Computed values

## ordered Sn0.125Si0.875 [R3, no. 146], in the GeSi7 lattice
GFN1-xTB (tight binding) results
lowest optical phonon frequency at Γ (imaginary shown as negative): 72.88 1/cm

## WHfO4 [Cmmm]
PET-OMat-S (machine-learned potential) results
remark: doubtful: it relaxed to a cell whose proportions differ from the given one's by over 8%
lowest optical phonon frequency at Γ (imaginary shown as negative): -358.8 1/cm

## chalcopyrite GaCuSe2
DFT-PBEsol results
lowest optical phonon frequency at Γ (imaginary shown as negative): 63.86 1/cm

## HP3-SiS2, +1.5% isotropic strain within the (001) plane
PET-OMat-S (machine-learned potential) results
lowest optical phonon frequency at Γ (imaginary shown as negative): 128.8 1/cm

## cubic HfSrO3
DFT-PBE results
lowest optical phonon frequency at Γ (imaginary shown as negative): -37.66 1/cm

## zinc-blende AlN, (111) in-plane biaxial strain of +2%, no out-of-plane cell relaxation
vdW-DF-C09 results
lowest optical phonon frequency at Γ (imaginary shown as negative): 610.0 1/cm

## TaSbO5 [Pm, no. 6]
DFT-PBE results
lowest optical phonon frequency at Γ (imaginary shown as negative): 58.36 1/cm
mean electronic dielectric constant ε∞: 4.737
polarization-averaged long-wavelength refractive index: 2.177

## CsCl-type AlPt, (001) in-plane biaxial strain of +1.5%, no out-of-plane cell relaxation
MEAM (force field) results
lowest optical phonon frequency at Γ (imaginary shown as negative): 333.0 1/cm

## wurtzite CdS [P63mc], +2.25% shear strain between [0001] and [1-100]
CHGNet 0.3.0 (machine-learned potential) results
lowest optical phonon frequency at Γ (imaginary shown as negative): 37.64 1/cm

## Sn3SeTe2 [P-3m1, no. 164], P = 8 GPa
PET-OMAD-S (machine-learned potential) results
lowest optical phonon frequency at Γ (imaginary shown as negative): 79.02 1/cm

## ordered Sn0.5Ge0.5O2 [Cmmm, no. 65], +2% isotropic strain within the (001) plane
DFT-PBEsol results
lowest optical phonon frequency at Γ (imaginary shown as negative): 127.9 1/cm

## Zn3YPAs2 [P-6m2, no. 187]
PET-OMAD-S (machine-learned potential) results
lowest optical phonon frequency at Γ (imaginary shown as negative): 28.90 1/cm

## ZrNCl, atomically thin sheet
CHGNet 0.3.0 (machine-learned potential) results
lowest optical phonon frequency at Γ (imaginary shown as negative): -31.88 1/cm

## ordered Ga0.2Sc0.8N [I4/m, no. 87]
DFT-r2SCAN results
lowest optical phonon frequency at Γ (imaginary shown as negative): 85.54 1/cm

## ordered Sn0.25Ge0.25Si0.5O2 [P2/m, no. 10]
rigid-ion Morse (force field) results
lowest optical phonon frequency at Γ (imaginary shown as negative): -89.16 1/cm

## intermetallic CoNiAl2 [P4/mmm, no. 123], P = 12 GPa
MACE-MPA-0 (machine-learned potential) results
lowest optical phonon frequency at Γ (imaginary shown as negative): 189.3 1/cm

## lithium silver bromide Li4AgBr5 [R-3m, no. 166]
PET-MAD-S 1.6 (machine-learned potential) results
lowest optical phonon frequency at Γ (imaginary shown as negative): 38.46 1/cm

## GeSSe [P3m1, no. 156]
r2SCAN+D3(BJ) results
lowest optical phonon frequency at Γ (imaginary shown as negative): 151.7 1/cm

## tungsten molybdenum silicide W2MoSi6 [C222, no. 21]
DFT-PBEsol results
lowest optical phonon frequency at Γ (imaginary shown as negative): 156.2 1/cm

## zinc tin oxide ZnSnO2 [P4mm, no. 99]
rev-vdW-DF2 results
lowest optical phonon frequency at Γ (imaginary shown as negative): 145.8 1/cm

## L12 Pt3Ag [Pm-3m], +0.5% biaxial strain in the (110) plane
DFT-PBEsol results
lowest optical phonon frequency at Γ (imaginary shown as negative): 122.9 1/cm

## Sn4SSeTe2 [C2/m]
MACE-MPA-0 (machine-learned potential) results
lowest optical phonon frequency at Γ (imaginary shown as negative): -30.22 1/cm

## TiOSe [F-43m], on the lattice of ZrOSe
DFT-PBE results
lowest optical phonon frequency at Γ (imaginary shown as negative): -204.9 1/cm

## lead calcium vanadium oxide PbCaVO4 [I4mm, no. 107]
PET-OMat-S (machine-learned potential) results
lowest optical phonon frequency at Γ (imaginary shown as negative): 33.91 1/cm

## ordered SrHf0.5Zr0.5O3 [I4/m, no. 87]
DFT (LDA) results
lowest optical phonon frequency at Γ (imaginary shown as negative): -83.77 1/cm

## BAs, atomically thin sheet
PET-OMat-S (machine-learned potential) results
lowest optical phonon frequency at Γ (imaginary shown as negative): 171.7 1/cm

## ordered AlAs0.25Sb0.75 [I-42m, no. 121], -2.4% isotropic strain within the (001) plane
DFT-PBEsol results
lowest optical phonon frequency at Γ (imaginary shown as negative): 62.59 1/cm

## CdI2-type PtSe2, -2% isotropic strain within the (0001) plane
PBE+D3(BJ) results
lowest optical phonon frequency at Γ (imaginary shown as negative): 164.7 1/cm

## Mg4HfSiO8 [F-43m]
DFT (LDA) results
lowest optical phonon frequency at Γ (imaginary shown as negative): 153.3 1/cm

## GaP [Pa-3]
GFN1-xTB (tight binding) results
lowest optical phonon frequency at Γ (imaginary shown as negative): 70.38 1/cm

## intermetallic IrMo2Al [P4/mmm, no. 123]
DFT-PBEsol results
lowest optical phonon frequency at Γ (imaginary shown as negative): 122.2 1/cm

## indium gallium antimonide In2GaSb3 [P3m1, no. 156]
PET-OMat-S (machine-learned potential) results
lowest optical phonon frequency at Γ (imaginary shown as negative): 24.74 1/cm